At the rev-vdW-DF2 level, the reaction Al(CH3)3* → Al(CH3)2* + CH3* on Al-terminated γ-TiAl(110) precovered with 3.7 CH3CH(CH3)O per nm² (1.37 nm² surface supercell) (remark: this method missed its lab check on clean surfaces' barriers; the layer rearranges into a higher form than its reference, and a lower one may exist; the search may have missed a lower arrangement of the layer; the barrier may be far too high, as the top wasn't joined to the reactant; no saddle, as the path falls straight to the products) shows an energy of the proposed path's top above the separately adsorbed products of 1.47 eV and an energy of the proposed path's top relative to the gas-phase reactant of 0.16 eV.
At the r²SCAN+rVV10//rev-vdW-DF2 level, IrH(PF3)4* dissociation into IrH(PF3)3* and PF3* on Ir(111) with 5.6 preadsorbed CO per nm² (1.61 nm² surface supercell) (remark: the same calculation in rev-vdW-DF2 missed its lab check on clean surfaces' barriers; no saddle was found on the path) shows an energy of the proposed path's top above the separately adsorbed products of 3.87 eV and an energy of the proposed path's top relative to the gas-phase reactant of -0.41 eV.
At the optB88-vdW//rev-vdW-DF2 level, O3(a) → O2(a) + O(a) on Ru(10-15) precovered with 0.6 p-cymene/nm² (1.69 nm² cell, cymene: p-cymene) (remark: the same calculation in rev-vdW-DF2 missed its lab check on clean surfaces' barriers; an adsorbed state may be short-lived; it may split as it lands; the search may have missed a lower arrangement of the layer; no saddle, as the path falls straight to the products; a reactant or product has no intact minimum) shows an energy of the proposed path's top above the separately adsorbed products of 3.59 eV.